Al8Mn4Yb in I4/mmm, (100) facet, YbAl4-terminated, with Al beneath and, on the other side, Al-terminated, with Al and 4 Mn beneath by r2SCAN -> mean surface energy 1.52 J/m², mean tensile surface stress averaged over directions 0.1 N/m